barium indium osmium oxide BaInOsO₆ in P312, No. 149
functional: DFT-HSE06
calculated band gap Eg: 1.34 eV

Ga7BN8 in Cm
functional: DFT-HSE06
calculated band gap Eg: 3.40 eV